Sb<sub>2</sub>SeS<sub>2</sub>, 2D sheet | PBE | mixing energy relative to isostructural Sb<sub>2</sub>S<sub>3</sub> and Sb<sub>2</sub>Se<sub>3</sub> sheets: 2.064 meV atom⁻¹
ordered Sb<sub>2</sub>Se<sub>1.5</sub>S<sub>1.5</sub>, 2D sheet | PET-OMAD-S (machine-learned potential) (remark: doubtful: the cell and its end members may not have kept one structure) | mixing energy relative to isostructural Sb<sub>2</sub>S<sub>3</sub> and Sb<sub>2</sub>Se<sub>3</sub> sheets: 7.906 meV atom⁻¹